[DFT-r2SCAN] stack of hcp ruthenium (0001) topped by bcc molybdenum (001), listed from the bottom up, matched at 5:3 surface cells, strained by up to 2.6%, each crystal's close-packed rows turned from the last one's by 14° (remark: an idealized interface; the two crystals' first layers interlock; a lower structure may exist): interfacial spacing for molybdenum on top of ruthenium = 0.32 angstrom